KNaSbAsF10 [P1, no. 1], gap: HSE06
functional: the Bethe-Salpeter equation (on r2SCAN's bands, from HSE06's gap)
energy of the lowest optically active exciton (with E_g from HSE06): 3.29 eV

Zn2GaVN4 [Pbca, no. 61], gap: HSE06
functional: the Bethe-Salpeter equation (on r2SCAN's bands, from HSE06's gap)
energy of the lowest optically active exciton (with E_g from HSE06): 2.88 eV

Ge2NbOF7 [Pc], gap: HSE06
functional: the Bethe-Salpeter equation (on r2SCAN's bands, from HSE06's gap)
energy of the lowest optically active exciton (with E_g from HSE06): 3.29 eV